{"compound": "GeNb3Si2Ti3", "space_group": "P-62m", "system": "(10-10) slab, 11.8 Å film", "method": "r²SCAN+D3(BJ)", "WF [eV]": 4.18}